Calculated properties

## Lu3HfTe4 [Pm-3m, cubic]
r2SCAN+rVV10 results
second-highest principal plasma energy divided by the highest: 1
solar absorptivity of a planar surface: 39 %
daylight transmittance at a film thickness of 200 nm: 0.00 %
LSPR quality factor −ε′/ε″ (λ = 555 nm): 0.68
R(555 nm): 51 %
ΔR between polarizations at 555 nm: 0 points

## CaYMgSi2 [Pnma]
r2SCAN results
bulk modulus K: 66 GPa

## Pt2Ga2O7 [C2/m, monoclinic], temperature: 300, mass of: Pt, mass: 69.7
Boltzmann equation in the hybrid HSE06, with Pt's mass set to 69.7 results
direction-averaged lattice thermal conductivity κ_lat at 300 K from the HSE06 phonon BTE with one element's atomic mass altered: 20.87 W/mK
κL along the highest-κL direction with one element's mass modified (BTE, HSE06, 300 K): 42.42 W/mK
smallest eigenvalue of κ_lat (HSE06, phonon BTE, T = 300 K, one element's mass altered): 4.36 W/mK
κL,max/κL,min at 300 K (HSE06 phonon BTE, mass of one element altered): 9.73
average κL without isotope scattering at 300 K (HSE06 BTE, one element's mass modified): 21.07 W/mK
mean frequency-normalised phonon broadening at 300 K from HSE06 Boltzmann transport with one element's atomic mass artificially changed: 0.89 %

## GaSn7 [P-43m], (331) surface
r2SCAN results
surface energy γ: 0.70 J/m2

## MgCdZnAs2 [I41/acd]
r2SCAN results
crystal density: 5.06 g/cc
ΔE vs. competing phases: 19 meV/atom
energy of cohesion: 2.39 eV atom⁻¹

## RhTe3 [P21/c, monoclinic]
r2SCAN+rVV10 results
bulk modulus K: 64 GPa

## TiBeSi [P-6m2, hexagonal]
phonons alone in r2SCAN, at 300 K results
r2SCAN electron mean free path at 300 K: 18.4 nm

## LiCu [R-3m, rhombohedral]
r2SCAN results
crystal density: 4.20 g/cc
ΔE vs. competing phases: 31 meV/atom
energy of cohesion: 2.74 eV atom⁻¹
total density of states (TDOS) at EF: 0.32 per eV per atom

## 2H-TaTe2
r2SCAN+D4 results
bulk modulus K: 32 GPa

## Mg3Sb2 [P-3m1], (01-12) surface
r2SCAN results
surface energy γ: 0.44 J/m2

## MgNiGe2O6 [R3, rhombohedral], temperature: 300
Boltzmann equation in PET-OMat, on a structure that the potential relaxed and DFT didn't results
coherence (tunnelling) conductivity normalised to total κL at 300 K (BTE, MLIP force constants): 2.85 %
MLIP-BTE ratio of four-phonon to total scattering for heat-conducting modes at T = 300 K: 3.2 %
mean free path above which phonons carry half of the heat at 300 K (Boltzmann transport, machine-learned potential): 57.1 nm
κph(300 K) along a from Boltzmann transport with a machine-learned force field: 12.21 W/mK
lattice thermal conductivity along the b axis at 300 K from the Boltzmann transport equation with a machine-learning potential: 12.21 W/mK
c-axis lattice thermal conductivity at 300 K from the Boltzmann transport equation with a machine-learned potential: 10.41 W/mK

## GdMnCoCu3 [Amm2, orthorhombic]
r2SCAN results
maximum local magnetic moment: 7.24 μB
saturation magnetisation μ_0M_s: 0.37 T
absolute spin polarisation at the Fermi level: 43 %
FM stabilisation energy against the most favourable competing order: -84 meV per magnetic atom

## Li2HgGeTe4 [I-42m, tetragonal]
HSE06+D3 results
V/N: 28.8 A^3/atom

## AlIr5V6O24 [Imm2, orthorhombic]
r2SCAN+U results
total magnetic moment per atom: 0.00 μ_B/atom

## WNiB [Pnma, orthorhombic]
r2SCAN results
total magnetic moment per atom: 0.00 μ_B/atom

## Ca2BeH2F4 [I-42m, tetragonal]
r2SCAN+rVV10 results
total magnetic moment per atom: 0.00 μ_B/atom

## La4Be5B11O27F [P1, triclinic]
r2SCAN, static, by perturbation theory results
largest zero-frequency second-harmonic coefficient d for co-polarized fields: 1.97 pm/V
powder average of the second-order non-linear coefficient d at zero frequency: 1.28 pm/V

## SrRu2O6 [P-31m]
Boltzmann equation in the hybrid HSE06 results
HSE06 average phonon linewidth-to-frequency ratio at 300 K: 1.2 %

## La3Cu3Bi4 [I-43d, cubic]
r2SCAN results
total magnetic moment per atom: 0.00 μ_B/atom

## FeIr5 [Cmmm, orthorhombic]
r2SCAN results
crystal density: 20.22 g/cc
ΔE vs. competing phases: 22 meV/atom
energy of cohesion: 6.78 eV atom⁻¹
total density of states (TDOS) at EF: 0.77 per eV per atom

## KCoAs [P4/nmm], (001) surface
r2SCAN results
surface energy γ: 0.15 J/m2

## Cs2NiTe2(011) surface [Pnnm, orthorhombic], ISPIN = 1
r2SCAN+rVV10 results
surface energy γ: 0.33 J/m2

## 2H delafossite CuGaO2
r2SCAN results
total magnetic moment per atom: 0.00 μ_B/atom

## Ba4Y3AgAl4O15 [Cmc21, orthorhombic]
HSE06 results
theoretical Eg^dir: 4.11 eV

## Tl2BiInSe4 [R-3m, rhombohedral]
r2SCAN results
shear modulus of elasticity: 20 GPa
Young's modulus E: 51 GPa

## TaP [P-6m2], (10-11) surface
r2SCAN results
surface energy γ: 2.40 J/m2

## ZnMo2O4 [Fd-3m], transition: Néel
HSE06 fit to orders results
T_N^MF (HSE06, energy mapping): 718 K
Weiss temperature θ from exchange constants fitted to HSE06 spin-configuration energies: -2126 K

## BiGeSbO5 [Cc, monoclinic]
r2SCAN+rVV10 results
total magnetic moment per atom: 0.00 μ_B/atom

## HfSe2S [P21/m, monoclinic], carriers: both
HSE06 with spin-orbit coupling where it matters, over all directions results
electron band mass: 0.23 m0

## ScSbO3 [R-3]
vdW-DF-cx results
total magnetic moment per atom: 0.00 μ_B/atom

## CdAlSbSe [R3m, rhombohedral]
r2SCAN+rVV10 results
bulk modulus K: 55 GPa

## MnRuSn [P4/nmm, tetragonal]
r2SCAN results
maximum local magnetic moment: 3.89 μB
saturation magnetisation μ_0M_s: 0.00 T
absolute spin polarisation at the Fermi level: 0.00 %
FM stabilisation energy against the most favourable competing order: -203 meV per magnetic atom